Simulation summary

HfAgIn (Cmcm)
functional: r2SCAN meta-GGA
imaginary part of the interband dielectric function at 3 eV: 18
imaginary part of the interband dielectric function at 5 eV: 10

GdSnGe (Cmcm)
functional: r2SCAN meta-GGA
imaginary part of the interband dielectric function at 0.5 eV: 60
imaginary part of the interband dielectric function at 0.75 eV: 34
imaginary part of the interband dielectric function at 1 eV: 22
imaginary part of the interband dielectric function at 1.25 eV: 20
imaginary part of the interband dielectric function at 1.5 eV: 17
imaginary part of the interband dielectric function at 2 eV: 16